Calculated properties

crystal & symmetry & system & functional & remark & result \\
\hline
W2N & I41/amd & random distribution of O on the N sublattice, defect-to-lattice-site ratio 6.2:100, corresponding to 19% of the nitrogen positions & PBEsol & - & density of states at the Fermi level 0.58 states/(eV atom) \\
gaseous Si(CH2tBu)Cl2 & - & name: dichloro(neopentyl)silicon & ωB97M-V//ωB97X-D3(BJ) & not checked against measurements & adiabatic electron affinity 2.32 eV \\
subsurface interstitial F under the W(110) surface & - & the most weakly bound atom of an adsorbed layer of 5.3 F atoms/nm² (3 per cell), with the others left on the surface, most stable site 2.15 to 4.3 Å deep & rev-vdW-DF2 & - & largest displacement of a host atom (in the cell, from all its F atoms together) 0.52 Å; strain energy of the host lattice (in the cell, from all its F atoms together) 3.01 eV \\
single gas-phase pair of neutral Tc and Pt atoms & - & lowest-energy state found, zero impact parameter, as a function of c.m. collision energy & scalar-relativistic LDA & not checked against measurements; lacks spin-orbit coupling, which matters here & distance of closest approach (at 1 eV) 1.729 Å; distance of closest approach (at 3 eV) 1.679 Å; distance of closest approach (at 10 eV) 1.561 Å; distance of closest approach (at 30 eV) 1.396 Å; distance of closest approach (at 100 eV) 1.175 Å \\
amorphous In-Zn oxide (In:Zn = 1:1) & - & O atom (bonded to 2 In and 2 Zn at 2.01 to 2.31 Å), defect-free, quenched sample 2 & HSE06 on r2SCAN geometries & such values missed their lab check; a learned potential made the glass & quadrupole coupling C_Q of ¹⁷O 3.17 MHz \\
amorphous-phase Mo80N20 & - & melt-and-quench structure, atoms held fixed & LDA + Kubo-Greenwood on PBEsol geometries & the same calculation in r2SCAN missed its lab check on glasses; a learned potential made the glass & residual resistivity 119 μΩ cm \\
wz-Al0.75Sc0.25N with Zr and compensating vacancies on 12.5% and 4.17% of the cation lattice sites, respectively & - & 0 GPa, Al28Sc12Zr6N48 quasirandom supercell, single configuration, one polar domain & PBEsol & not checked against measurements & piezoelectric constant e33 3.24 C/m²; piezoelectric constant e31 -0.68 C/m²; piezoelectric constant e15 -0.17 C/m²; piezoelectric constant e31,f of a clamped film -3.02 C/m² \\
gaseous HfCp2H2 & - & name: bis(cyclopentadienyl)dihydridohafnium & ωB97M-V//ωB97X-D3(BJ) & - & C 2p share of the orbital emptied by vertical ionization 44 %; Hf 5d share of the orbital emptied by vertical ionization 31 %; H 1s share of the orbital emptied by vertical ionization 23 %; root-mean-square radius of the orbital emptied by vertical ionization 2.2 Å \\